DLPNO-CCSD(T)/CBS//B3LYP-D4 plus ωB97M-V/SMD solvation gives the aqueous reaction HCl + Ti(OH)3(NHTi(OH)3) → Ti(OH)3(NH2) + TiCl(OH)3 (undissociated molecules at 1 mol/L in pure water, no explicit solvent) (remark: checked against only a few measurements) a free-energy change ΔG from reactants to products at 25 °C of -109.5 kJ mol⁻¹.

ωB97M-V/C-PCM//B3LYP-D4 gives the aqueous reaction HF + SiH2(GeH3)2 → SiHF(GeH3)2 + H2 (undissociated molecules at 1 mol/L in pure water, no explicit solvent) (remark: checked against only a few measurements) a free-energy change ΔG from reactants to products at 25 °C of -79.7 kJ mol⁻¹.

ωB97M-V/SMD//B3LYP-D4 predicts that the aqueous reaction H2O + [Si(OH)(BH3)(SiH3)2]⁻ → [Si(OH)2(BH3)(SiH3)]⁻ + SiH4 (in pure water, 1 M undissociated molecules, continuum solvation only) (remark: checked against only a few measurements) has a free-energy change ΔG from reactants to products at 25 °C of -102.6 kJ mol⁻¹ and a change in electronic energy on reaction of -87.0 kJ mol⁻¹.

ωB97M-V/SMD//B3LYP-D4 predicts that the aqueous reaction SiF(SiH3)3 + H2O2 → SiF(SiH3)2(OSiH3) + H2O (undissociated molecules at 1 mol/L in pure water, no explicit solvent) (remark: checked against only a few measurements) has a free-energy change ΔG from reactants to products at 25 °C of -517.8 kJ mol⁻¹ and a change in electronic energy on reaction of -533.5 kJ mol⁻¹.

PBE0-D3(BJ)/SMD//B3LYP-D4 predicts that the reaction Si(NH₂)₃(N(SiH₃)₂) + H₂O → Si(OH)(NH₂)₃ + SiH₃(NHSiH₃) in aqueous solution (in pure water, 1 M undissociated molecules, continuum solvation only) (remark: checked against only a few measurements) has a free-energy change ΔG from reactants to products at 25 °C of -35.9 kJ mol⁻¹.

DLPNO-CCSD(T)/CBS//B3LYP-D4 plus ωB97M-V/SMD solvation predicts that the aqueous reaction NH3 + Si(OH)(NH2)2(NHSiH3) → SiH3(NH2) + Si(OH)(NH2)3 (undissociated molecules at 1 mol/L in pure water, no explicit solvent) (remark: checked against only a few measurements) has a free-energy change ΔG from reactants to products at 25 °C of 12.0 kJ mol⁻¹.

DLPNO-CCSD(T)/CBS//B3LYP-D4 plus ωB97M-V/SMD solvation gives the aqueous reaction HF + Si(NH2)(OSiH3)3 → SiF(NH2)(OSiH3)2 + SiH3(OH) (undissociated molecules at 1 mol/L in pure water, no explicit solvent) (remark: checked against only a few measurements; the continuum hydrates HF too weakly) a free-energy change ΔG from reactants to products at 25 °C of -32.5 kJ mol⁻¹.

r²SCAN-D4/SMD//B3LYP-D4 gives the reaction of H₃PO₄ with SiH₂(GeH₃)₂ in water to give P(O)(OH)₂(OSiH₂GeH₃) and GeH₄ (in pure water, 1 M undissociated molecules, continuum solvation only) (remark: checked against only a few measurements) a free-energy change ΔG from reactants to products at 25 °C of -48.4 kJ mol⁻¹.

LC-ωPBE-D3(BJ)/SMD//B3LYP-D4 gives the reaction of H₂O₂ with SiH(OH)(SiH₃)(SnH₃) in water to give H₂O and Si(OH)₂(SiH₃)(SnH₃) (in pure water, 1 M undissociated molecules, continuum solvation only) (remark: checked against only a few measurements) a free-energy change ΔG from reactants to products at 25 °C of -431.8 kJ mol⁻¹.

ωB97M-V/C-PCM//B3LYP-D4 predicts that the aqueous reaction CH3C(O)OOH + H16Si10 (SMILES [SiH2]1[SiH]2[SiH2][SiH]3[SiH2][SiH]1[SiH2][SiH]([SiH2]2)[SiH2]3) → CH3COOH + H16OSi10 (SMILES O[SiH]1[SiH]2[SiH2][SiH]3[SiH2][SiH]([SiH2]2)[SiH2][SiH]1[SiH2]3) (in pure water, 1 M undissociated molecules, continuum solvation only) (remark: checked against only a few measurements) has a free-energy change ΔG from reactants to products at 25 °C of -400.5 kJ mol⁻¹.

DLPNO-CCSD(T)/CBS//B3LYP-D4 plus ωB97M-V/SMD solvation predicts that the reaction of NH₂OH with SiH(OSiH₃)₃ in water to give Si(ONH₂)(OSiH₃)₃ and H₂ (in pure water, 1 M undissociated molecules, continuum solvation only) (remark: checked against only a few measurements) has a free-energy change ΔG from reactants to products at 25 °C of -73.3 kJ mol⁻¹.

DLPNO-CCSD(T)/CBS//B3LYP-D4 plus ωB97M-V/SMD solvation predicts that the reaction of HF with SiH(OH)₂(GeH₃) in water to give SiHF(OH)₂ and GeH₄ (in pure water, 1 M undissociated molecules, continuum solvation only) (remark: checked against only a few measurements; the continuum hydrates HF too weakly) has a free-energy change ΔG from reactants to products at 25 °C of -146.2 kJ mol⁻¹.